Simulation summary

compound  system  functional  remark  core-level Mg 2p3/2 binding energy (from the vacuum level of the adsorbate-free surface, calibrated to one measured line) [eV]
clean MgO(100)  surface Mg atom (bonded to 5 O, and to N of the adsorbate; level with the adsorbate-free surface's top heavy atom) beside intact adsorbed trisilylamine, coverage 0.71 per nm²  PBEsol ΔSCF on r2SCAN+rVV10 geometries  its lab check passed, but had no case like this; its calibration, in a metal, may not carry over; at best metastable, as a reacted form is lower  53.60